DFT results

We ran B3LYP-D4/C-PCM on the first intermediate in the aqueous cleavage of the Zr-O bond of ZrF3-OSi(OH)3 (a cluster model of a silicate of Zr) by HF with H3O⁺ (3 further explicit waters, etchant at 1 mol/L, its parts already together, a path on which the metal first binds the new group; at this point: with the bond whole and a new group other than water on the metal) and found that its Zr-O distance (bond to the leaving group) is 2.013 Å. When the first TS in the Zr-O bond-breaking reaction of H₂PO₄⁻(aq) with the ZrO₂ model cluster Zr(OH)₃-OZr(OH)₃ (3 further explicit waters, etchant at 1 mol/L, a path on which the metal first binds the new group; at this point: Zr-O forms and H transfer) is calculated with B3LYP-D4/C-PCM, the Zr-O distance (bond to the leaving group) is 2.155 Å, the magnitude of the imaginary frequency is 48 cm-1, the Zr-O distance (forming bond) is 3.272 Å and the angle between the forming bond and the bond to the leaving group is 75 degrees. When TS3 (ZrF₃-OZr(OH)₃ + HF, Zr–O cleavage path, ZrO₂ cluster model, aq.) (3 further explicit waters, etchant at 1 mol/L, a path on which the metal first binds the new group; at this point: Zr-O breaks) is calculated with B3LYP-D4/C-PCM, the Zr-O distance (bond to the leaving group) is 3.216 Å and the magnitude of the imaginary frequency is 102 cm-1. We ran B3LYP-D4/C-PCM on the second transition state (TS2) in the mechanism by which H₃PO₄ cleaves the Zr–O bond of Zr(OH)F₂-OZr(OH)₃ (a cluster representing ZrO₂) in water (3 further explicit waters, etchant at 1 mol/L, a path on which the metal first binds the new group; at this point: H transfer) and found that its Zr-O distance (bond to the leaving group) is 2.068 Å and its magnitude of the imaginary frequency is 928 cm-1.